Computed values

orthorhombic YAlSi (yttrium aluminum silicide) (space group No. 63), (110) facet, 14.9 Å slab / PBE / electronic density of states near the Fermi level (within about 0.2 eV) 0.458 states/eV per atom
AgAl (space group P-3m1), (10-10) surface, 10.3 Å film / r2SCAN (remark: doubtful) / electronic density of states near the Fermi level (within about 0.2 eV) 0.376 states/eV per atom